Computed values

r2SCAN predicts that a Ga atom (bonded to 5 O; 3.67 Å from the defect) at an O vacancy holding one H (charge +1; as H on metal; the missing O was bonded to 2 Ga and 2 Zn; nearest metals Zn at 1.6 Å, Zn at 2.2 Å, Ga at 2.3 Å, Ga at 2.6 Å and Ga at 3.5 Å) in a-InGaZnO4 (cooling rate 3 K/ps) (remark: not checked against measurements; a learned potential made the glass; without the cell's charged background, about 0.2 eV higher per unit of positive charge; with the core hole its sign may differ) has a Ga 1s XPS binding energy shift (initial-state approximation) referenced to the mean of all Ga sites in the defect-free film of 0.20 eV and a Ga 1s binding energy shift in the initial-state approximation, relative to the same atom without the defect of 0.22 eV.